Computed values

Within r2SCAN+U, MnZrF6 (manganese hexafluorozirconate) (space group R-3) is found to have a bulk/shear modulus ratio of 0.47, a P-wave velocity V_P of 2.90 km s⁻¹, a sound velocity v_T (shear mode) of 2.16 km s⁻¹, an average elastic wave velocity v_m of 2.32 km s⁻¹, a Debye temperature of 272 K and a theoretical minimum κ_L of 0.62 W m⁻¹ K⁻¹. Within DFT-r2SCAN, the Fe-Ni-Ir compound Fe2Ni3Ir5 (space group C2/m) (remark: metallic, and in good metals electrons carry most of the heat) is found to have a bulk/shear modulus ratio of 2.02, a P-wave velocity V_P of 5.28 km s⁻¹, a sound velocity v_T (shear mode) of 2.89 km s⁻¹, an average elastic wave velocity v_m of 3.22 km s⁻¹, a Debye temperature of 410 K and a theoretical minimum κ_L of 1.1 W m⁻¹ K⁻¹.